First-principles data

Calculations on a (0 0 1)-oriented surface of cobalt monoboride (CoB) [Pnma] (3.9 Å film) with r2SCAN meta-GGA yield a computed band gap of 0.0 eV. In experiments on bulk CoB (Pnma), the band gap is 0 eV (a metal, no gap).

With PBE0@PBE, we obtain for a (10-10)-oriented surface of ordered ZnS0.5Se0.5 [P63mc] (6.7 Å film) a computed band gap of 3.6 eV.

Calculations on a (0 1 0)-oriented surface of ordered TiSi0.5Ge0.5 [P21/m] (9.1 Å film) with r2SCAN meta-GGA yield a computed band gap of 0.0 eV.

Calculations on the (10-10) surface of wurtzite InN [P63mc] (15.5 Å film) with rSCAN yield a computed band gap of 0.3 eV. Experiment gives bulk InN (P63mc) a band gap of 0.7 eV (approximate).